DFT results

Formula	Symmetry	Case	Theory	Remark	Result
In2Al5P7	R3m	on the lattice of Ga2Al5P7	PBEsol	-	orientationally averaged effective hole mass (harmonic average) 0.377 mₑ
MgHg2Be2S5	I-4m2	-	MN12-L	-	orientationally averaged effective hole mass (harmonic average) 0.543 mₑ
Hg3GeO4	P1	+1.5% biaxial strain in the (100) plane	LDA	doubtful	orientationally averaged effective hole mass (harmonic average) 1.198 mₑ
hexagonal SrHOBr	P63mc	-	PBEsol	-	orientationally averaged effective hole mass (harmonic average) 1.238 mₑ; Voigt–Reuss–Hill shear modulus 14.64 GPa; E_VRH 38.81 GPa; C11 64.83 GPa; C12 30.52 GPa
orthorhombic InGaS3	Cmc21	(010) in-plane biaxial strain of +1.2%	r2SCAN+rVV10	-	orientationally averaged effective hole mass (harmonic average) 0.796 mₑ
cubic Mg2GeO4	Fd-3m	under an applied pressure of 2.5 GPa	r2SCAN+D3(BJ)	-	orientationally averaged effective hole mass (harmonic average) 0.952 mₑ
trigonal BeTe	P-3m1	-	rev-vdW-DF2	-	orientationally averaged effective hole mass (harmonic average) 0.357 mₑ
Mg3CdZn2Se6	Cm	-	r²SCAN	-	orientationally averaged effective hole mass (harmonic average) 0.521 mₑ
C5FeSe5	C2/c	-	rVV10	-	orientationally averaged effective hole mass (harmonic average) 1.118 mₑ
monoclinic MgNbVO6	Cm	-	r²SCAN	-	orientationally averaged effective hole mass (harmonic average) 2.064 mₑ
NaLi2Rh3O6	R-3	-	TPSS	-	orientationally averaged effective hole mass (harmonic average) 2.491 mₑ
C5H5ClIAs	P21/m	-	r2SCAN+D3(BJ)	doubtful	orientationally averaged effective hole mass (harmonic average) 3.482 mₑ